DFT results

GGA-PBEsol predicts that orthorhombic AsGaInP (Pmm2, No. 25) has a calculated widest gap near the Fermi level of 0.307 eV and a calculated gap between filled and empty levels of 0.307 eV.
PET-MAD-S 1.6 (machine-learned potential) predicts that a (0001)-oriented hexagonal Pt3W surface (P63/mmc, No. 194) (9.2 Å thick film) has a surface energy of 1.89 J/m².
GGA-PBEsol gives an arsenic dopant on a nitrogen site in hexagonal GaHf4InN2 (P-6m2, No. 187) (on 1 of 8 sublattice sites) a density of states within about 0.4 eV of the Fermi level of 0.339 states/eV per atom.
HSE06 predicts that the neutral iron vacancy in monoclinic FeSi2Zr2 (C2/m, No. 12) (cell size N_atoms = 30) has a density of states within about 0.4 eV of the Fermi level of 0.374 states/eV per atom.
HSEsol gives the (10-10) surface of GdCd3 (P63/mmc) (11.4 Å film) (remark: doubtful: it includes the strain energy of another functional's geometry) a surface energy of 1.08 J/m².
GGA-PBEsol gives the neutral aluminum vacancy in hexagonal AlIn2N3 (P63mc, No. 186) (48-site supercell, all Δμ = 0 relative to the elemental phases) a defect formation energy of 8.20 eV.
r²SCAN+rVV10 predicts that a sulfur dopant on a phosphorus site (site 2 of 5) in monoclinic AsB6P5 (Cm, No. 8) (on 1 of 10 sublattice sites) (remark: doubtful: it includes the strain energy of another functional's geometry) has a substitution energy of 1.77 eV.
r²SCAN+rVV10 gives a neutral Mo-on-Te antisite (site 2 of 5) in WMo3Se3Te5 (P1) (24-atom cell) a mean outward shift of the defect site's first shell of neighbours of -0.080 Å and a largest shift of a host atom of 0.182 Å.
GGA-PBEsol gives a (10-11)-oriented hexagonal titanium diboride surface (10.1 Å thick film) a work function of 4.60 eV. Experimentally, TiB2 (P6/mmm) has a work function of 3.95 eV (Richardson constant A = 35 A/cm2/K2, thermionic emission).
MEAM (force field) predicts that cubic MoPd12 (Im-3, No. 204) has a volume of 15.4 Å³ per atom.
HSEsol predicts that a (100)-oriented tetragonal CuHfPd surface (I4mm, No. 107) (8.4 Å thick film) has a density of states within about 0.2 eV of the Fermi level of 0.537 states/eV per atom.
MS-B86bl predicts that a lead dopant on an yttrium site in B1 yttrium(III) nitride (on 1 of 16 sublattice sites) (remark: doubtful) has a net spin moment of the cell of 0.472 μB and a largest spin moment on one atom of 0.096 μB.
r²SCAN+rVV10 predicts that a (100)-oriented tetragonal Co2LaP2 surface (P4/nmm, No. 129) (6.0 Å thick film) (remark: doubtful) has a work function of 3.74 eV.
r²SCAN gives a gadolinium dopant on an yttrium site in AlB2-type yttrium disilicide (on 1 of 8 sublattice sites) a substitution energy of 0.01 eV.
HSE03 gives the (010) surface of SrAu2SnS4 (I222) (19.0 Å film) a calculated band gap of 1.86 eV.
LDA gives ScAuSi (P-6m2) a density of states within about 0.2 eV of the Fermi level of 0.415 states/eV per atom.
r²SCAN+D3(BJ)+SOC predicts that the neutral lanthanum vacancy in tetragonal LaScSn6 (P4/mmm, No. 123) (32-site supercell, all Δμ = 0 relative to the elemental phases) (remark: doubtful: it includes the strain energy of another functional's geometry) has a defect formation energy of 2.82 eV.
r²SCAN gives a neutral boron interstitial in tetragonal CaPd2Zn2 (I4/mmm, No. 139) (30-site supercell, all Δμ = 0 relative to the elemental phases) a defect formation energy of 1.08 eV.
HSE12 gives the (110) surface of monoclinic HfO2 (P21/c) (10.8 Å film) an electron affinity of 1.44 eV. Experimentally, HfO2 (phase not stated) has an electron affinity of 2.7 eV.
BEEF-vdW predicts that orthorhombic B4Mo3TaW4 (Amm2, No. 38) (remark: doubtful: it includes the strain energy of another functional's geometry) has an energy of mixing from TaWB and MoWB in the P4/mbm structure of -3.553 meV/atom.
r²SCAN+D3(BJ) predicts that orthorhombic ordered ZrBr2.5Cl0.5 (Amm2, No. 38) has a lattice constant a of 6.226 Å, a lattice constant b of 11.74 Å and a lattice constant c of 6.664 Å.
PET-OMat-S (machine-learned potential) predicts that Ca2MgS3 (P-3m1) has a lowest optical phonon at the zone centre (negative if imaginary) of 121.4 cm⁻¹.
PET-OMat-S (machine-learned potential) gives rhombohedral Al2Bi5Ga4P (R3, No. 146) a shear modulus (Hill average) of 21.87 GPa, a Young's modulus (Hill average) of 55.29 GPa, an elastic constant C11 of 71.05 GPa, an elastic constant C12 of 27.48 GPa, an elastic constant C13 of 18.23 GPa and an elastic constant C33 of 81.54 GPa.
MACE-MPA-0 (machine-learned potential) predicts that a neutral vanadium-on-tungsten antisite (site 2 of 2) in trigonal S7SeV2W2 (P3m1, No. 156) (36-site supercell, all Δμ = 0 relative to the elemental phases) (remark: doubtful: it includes the strain energy of another functional's geometry) has a defect formation energy of -0.18 eV.